According to r²SCAN, a Cu dopant on an Au site in monoclinic PdAu (C2/m) (1-in-18 replacement) has a substitutional energy of 0.03 eV. At the LDA level, a Bi dopant on a S site in epsilon-In2S3 (1-in-18 replacement) (remark: doubtful: it includes the strain energy of another functional's geometry) shows a substitutional energy of 2.64 eV. According to HSE, a C dopant on a N site (site 2 of 3) in triclinic Ca2MoN3 (P-1) (1-in-18 replacement) has a substitutional energy of 2.16 eV. At the optB88-vdW level, a Sr dopant on a La site in tetragonal LaZnAl2Si (I4mm) (1-in-9 replacement) (remark: doubtful: it includes the strain energy of another functional's geometry) shows a substitutional energy of 0.37 eV. At the SG4 level, a Cu dopant on a Pt site (site 3 of 4) in tetragonal Ti2Pt9Pd (P4/mmm) (1-in-18 replacement) shows a substitutional energy of 0.50 eV. At the HSE level, a Ce dopant on a Sr site in orthorhombic SrCu2O3 (Cmmm) (1-in-6 replacement) (remark: doubtful: it includes the strain energy of another functional's geometry) shows a substitutional energy of -2.59 eV. At the mBEEF level, Br substituting for O in IrO2 (Pa-3) (1 in 16) (remark: doubtful: it includes the strain energy of another functional's geometry) shows a substitutional energy of 5.12 eV. According to GGA-PBEsol, a S dopant on a P site (site 2 of 4) in triclinic In6GaP7 (P1) (1-in-14 replacement) (remark: doubtful) has a substitutional energy of 0.06 eV.